[r2SCAN meta-GGA] SnInPt (F-43m): formation enthalpy = -0.6 eV/atom
[r2SCAN meta-GGA] Y2WOs3Si4 (C222), neutral Y vacancy, Y-rich: E_form = 4.8 eV
[DD-RSH-CAM with spin-orbit coupling] ordered Mg0.25Zn0.75Te0.25S0.75 (P3m1): theoretical difference between the lowest direct and fundamental band gaps (E_dir − Eg) in DD-RSH-CAM = 0.00 eV
[r2SCAN meta-GGA] Zr10RbO4N8 (P2_1/m): formation enthalpy = -2.3 eV/atom
[r2SCAN meta-GGA] PaInO4 (P2/c), (010) slab: γ_surf = 1.1 J/m²
[r2SCAN meta-GGA] BaZn3N3H6ClF4 (P1): electronic dielectric permittivity εel (r2SCAN meta-GGA) = 2.50
[r2SCAN meta-GGA] Ga6PtK (P4/nmm): bulk modulus = 66 GPa
[r2SCAN meta-GGA] perovskite bismuth indate (Pna2_1), (100) slab: γ_surf = 0.9 J/m²